Q: What does r2SCAN give for Nb on the Mo site (Nb_Mo) in VMoSb4 (space group Cm) (1 in 6)?
A: The near-Fermi-level density of states (DOS, window half-width ≈ 0.4 eV) is 0.446 states/eV per atom.

Task: estimate the SCAN+rVV10 result for the (101) surface of Sc2O (space group I4_1/amd) (11.9 Å film).
Answer: near-Fermi-level density of states (DOS, window half-width ≈ 0.2 eV) 0.825 states/eV per atom